Simulation summary

a 2-atom Ir cluster on bare wurtzite ZnO(10-10), unreacted with the surface by rev-vdW-DF2 (remark: the same calculation in r2SCAN+rVV10 missed its lab check; rests on an intact structure that is metastable against reacting with the surface) -> energy of the heaped or upright form less the flat-lying form 0.82 eV
amorphous In-Ga-Zn oxide (In:Ga:Zn = 4:2:3), O atom (bonded to 1 In, 1 Ga and 2 Zn at 1.87 to 2.31 Å), defect-free, quenched sample 4 by HSE06 on r²SCAN geometries (remark: such values missed their lab check; a learned potential made the glass) -> C_Q(¹⁷O) 3.04 MHz
amorphous SiO2 sandwiched between TiN(001) electrodes with 1.7 additional O atoms/nm², Si atom (bonded to 4 O at 1.61 to 1.65 Å; 3.6 Å into the amorphous SiO2 from the electrode's outer plane) in a stack by DFT-r2SCAN (remark: one small model of the interface) -> silicon net charge from Bader partitioning of the ground-state density 3.33 e, screening charge (electrons gained) on the core-hole atom in bands within roughly 1 eV of EF 0.00
aqueous half-reaction [VO2(H2O)4]⁺ + e⁻ ⇌ [VO(OH)2(H2O)2] + H2O by PBE0-D3(BJ)/SMD//B3LYP-D4 with 12 explicit outer waters (remark: the method's mean absolute error on like measurements is 0.19 V) -> E⁰ vs. standard hydrogen electrode 0.91 V
reaction of the HF2⁻ anion with Ge(OH)3–OGe(OH)3 (model compound for GeO2) that cleaves the Ge–O linkage in water, 3 added explicit waters, c(etchant) = 1 mol/L, along the associative path by ωB97M-V/SMD//B3LYP-D4 (remark: this method missed its lab check; the change with temperature is unreliable) -> largest free energy barrier at 80 °C measured from the reactants or any preceding minimum 32.4 kJ/mol, log10 of the pseudo-first-order Eyring rate constant per bond in s⁻¹ at 80 °C and 1 mol/L etchant 8.1
amorphous indium zinc oxide (1:3 In:Zn) with one O replaced by N, on a fourfold-coordinated O site with Zn neighbors at 1.96, 1.96, 2.00 and 2.05 Å in the defect-free host by DFT-r2SCAN (remark: a learned potential made the glass; not checked against measurements, and a related check on crystals missed; a single hole may be bound too weakly; one site in one model; the holes would rather be in the valence band) -> donor ionization energy (+/0) 1.19 eV, (+/0) CTL above the VBM -0.18 eV
Al2NiSc (Cmcm) by RPBE (remark: not checked against measurements) -> areal ballistic conductance for transport normal to the (001) plane 0.346 ×10¹⁵ S/m², areal ballistic conductance for transport normal to the (100) plane 0.542 ×10¹⁵ S/m², areal ballistic conductance for transport normal to the (010) plane 0.402 ×10¹⁵ S/m², areal ballistic conductance for transport normal to the (110) plane 0.544 ×10¹⁵ S/m², areal ballistic conductance for transport normal to the (101) plane 0.497 ×10¹⁵ S/m², areal ballistic conductance for transport normal to the (011) plane 0.396 ×10¹⁵ S/m²
hexafluorobutadiene adsorbed on bare cubic TaN(100), distorted, 0.65 intact molecules per nm² by rev-vdW-DF2 (remark: the same calculation in r2SCAN+rVV10 missed its lab check; the thin slab distorts; the surface is metastable, as it has a lower form; at best metastable, as a reacted form is lower in r2SCAN+rVV10) -> adsorption energy E_ads (negative = exothermic) -2.94 eV
gaseous ReBr2, name: rhenium dibromide by ωB97X-D3(BJ) -> Re partial atomic charge (Hirshfeld) 0.43 e, per-atom Br Hirshfeld charge -0.21 e, integrated spin density on the Re atom (Hirshfeld partitioning) 4.54, Hirshfeld atomic spin population of each Br 0.23
ZnSe (zinc(II) selenide), P_i defect by DD-RSH-CAM (remark: a lower state may be missing; this method missed its lab check) -> (3+/+) CTL above the VBM 0.55 eV, (3+/+) CTL below the CBM 2.53 eV
theta-aluminum oxide, V_Al defect, lowest-energy configuration for each charge state by DFT-r2SCAN (remark: a doubtful state; not checked against measurements) -> (2-/3-) CTL above the VBM 1.69 eV, pressure coefficient of ε(-2/-3) − EV 7 meV/GPa, pressure dependence of the (-2/-3) level depth below EC, d(EC − ET)/dP 38 meV/GPa
an isolated pair of neutral Li and Ar atoms, lowest electronic state found, positive if the Ar end is positive by scalar-relativistic r²SCAN -> dipole moment with the atoms 3.25 Å apart 1.07 D
m-HfO2(010) between two Mo(110) contacts (5.6 extra O/nm²), model's 44 Mo atoms bonded to 14 Mo in the electrode in a stack by PBEsol on r²SCAN geometries (remark: atoms' shifts narrowly missed their lab check; one small model of the interface) -> mean initial-state Mo 3d binding energy shift relative to the electrode-interior average -0.02 eV, minimum Mo 3d initial-state CLS with respect to the average line position in the electrode interior -0.13 eV, Mo 3d ΔBE (initial state, max) vs. the electrode-interior average 0.04 eV
hydroxylated β-Ga2O3 substrate, (010) face, OH site density 5.8 nm^-2 (terminal) and 5.8 nm^-2 (bridging), reaction O-H* + O-GaEt2* → (O)2GaEt* + C2H6 (later ligand exchange; following O-H* + GaEt3 → O-GaEt2* + C2H6; the grafted Ga is bonded to one O and one OH of the surface), A = 1.37 nm² per surface cell by RPBE//r²SCAN+rVV10 (remark: not checked against measurements) -> reaction energy to the separated products -1.26 eV, best-site reaction energy, products separated -1.25 eV, reaction energy to the adsorbed products, before desorption -1.01 eV, energy of desorption of the gaseous product -0.25 eV
a-InGaZnO (In:Ga:Zn = 2:1:1), H atom (neighbours Zn at 1.67 Å (which has 3 O), In at 1.92 Å (4 O); nearest O at 2.67 and 2.68 Å) at an O vacancy holding one H (charge -1; as H on metal; the missing O was bonded to 3 In and 1 Zn; nearest metals Zn at 1.8 Å, In at 2.2 Å, In at 2.7 Å, In at 2.8 Å and In at 3.4 Å) by LAK on r²SCAN geometries (remark: such values missed their lab check, which had only other elements; a learned potential made the glass; it may ionize in a larger cell; metals trap two of the electrons, and in HSE06 such forms are almost never as stable as charge +1) -> electric quadrupole coupling constant C_Q of the ²H nucleus 0.062 MHz, electric field gradient asymmetry parameter 0.32
amorphous In-Ga-Zn oxide (In:Ga:Zn = 3:1:2), O atom (bonded to 1 In, 1 Ga and 1 Zn at 1.83 to 2.08 Å), defect-free, quenched sample 7 by r²SCAN with semicore states (remark: such values missed their lab check; a learned potential made the glass) -> C_Q(¹⁷O) 5.06 MHz